orthorhombic SrLaRh$_{2}$Al$_{4}$ [Amm2] by DFT (r2SCAN) → E$_{form}$ -0.75 eV atom⁻¹
Tb2CuB8O16 [P21/c] by hybrid DFT (HSE06) (remark: 4f moments left out) → magnitude of the largest Cu magnetic moment within atomic spheres 0.78 μ_B
orthorhombic RbMnO$_{4}$ [Pnma] by r²SCAN shifted to the HSE06 gap → index of refraction along a at a wavelength of 589 nm 2.14, refractive index n$_{b}$ at 589 nm 2.14, index of refraction along c at a wavelength of 589 nm 2.15
tetragonal TiMoN$_{2}$ [P4/mmm] by DFT (r2SCAN) → bulk modulus K 288 GPa
hexagonal HfOsSi [P$\bar{6}$2m] by DFT (r2SCAN) → E$_{form}$ -0.89 eV atom⁻¹
tetragonal YMgRh$_{4}$Ga$_{2}$ [P4/mmm] by DFT (r2SCAN) → reflectance (λ = 450 nm) 45 %, reflectance (λ = 550 nm) 52 %, reflectance (λ = 633 nm) 54 %, reflectance (λ = 650 nm) 52 %
CeBeH5 [Imm2] by DFT (r2SCAN) → Drude plasma frequency 1.20 eV, root-mean-square Fermi velocity 2.40 ×10⁵ m/s, ρλ 125 ×10⁻¹⁶ Ω m², smallest principal plasma frequency 1.08 eV, maximum plasma energy ħω_p 1.30 eV, ρλ along the most favorable axis 109 ×10⁻¹⁶ Ω m²
tetragonal ScMgCu$_{2}$ [P4/mmm] by DFT (r2SCAN) → ε$_{1}$ at 633 nm -4.7, imaginary part of the dielectric function at 633 nm 15
tetragonal Fe$_{3}$Rh$_{12}$Pt [P4/mmm] by DFT (r2SCAN) → Fe 3d contribution to N(E$_{F}$) in states per eV per Fe atom 0.44, Rh 4d contribution to N(E$_{F}$) in states per eV per Rh atom 1.02, Pt 5d contribution to N(E$_{F}$) in states per eV per Pt atom 1.33
C5H3ClCuN2O2 [Pbcm] by r²SCAN+rVV10 → hole effective mass along b 1.0 m0, effective mass of holes in the c direction 11 m0
monoclinic InCrF$_{4}$ [C2/m] by r²SCAN+U+rVV10 → first-neighbor distance r(Cr–F) 1.89 Å, first-neighbor distance r(In–F) 2.47 Å
Sr3AlSn3 [C2/m], 119Sn Mössbauer spectrum by DFT (r2SCAN) → average isomer shift relative to CaSnO$_{3}$ or SnO$_{2}$ 1.99 mm/s
hexagonal Y$_{3}$Mg$_{3}$Ag$_{2}$Al [P$\bar{6}$2m] by DFT (r2SCAN) → 4d-projected electron count per Y site in the occupied bands 2.2, centre of gravity of the occupied Y 4d states with respect to the Fermi energy -1.56 eV, 4d-projected electron count per Ag site in the occupied bands 9.7, centre of gravity of the occupied Ag 4d states with respect to the Fermi energy -5.26 eV, 3p-projected electron count per Al site in the occupied bands 3.3, centre of gravity of the occupied Al 3p states with respect to the Fermi energy -2.02 eV
monoclinic Ba$_{2}$Al$_{3}$ [C2/c] by DFT (r2SCAN) → ⟨q$_{Bader}$⟩(Ba) 1.07 e, ⟨q$_{Bader}$⟩(Al) -0.71 e
Sc6PN2S3 [C2/m] by DFT (r2SCAN) → principal EFG component V$_{zz}$ at the P site 0.49 ×10²¹ V/m², electric field gradient asymmetry η at the phosphorus nucleus 0.88, principal EFG component V$_{zz}$ at the N site -0.84 ×10²¹ V/m², electric field gradient asymmetry η at the nitrogen nucleus 0.47, magnitude of the N quadrupole coupling constant 0.414 MHz, position of the highest-frequency peak in the nitrogen NQR spectrum 0.359 MHz
ZnSc6S5 [C2/m] by DFT (r2SCAN) → elastic stiffness constant C$_{11}$ 173 GPa, elastic stiffness constant C$_{12}$ 49.1 GPa, elastic stiffness constant C$_{13}$ 63.6 GPa, elastic stiffness constant C$_{22}$ 173 GPa, elastic stiffness constant C$_{23}$ 64.8 GPa, elastic stiffness constant C$_{33}$ 157 GPa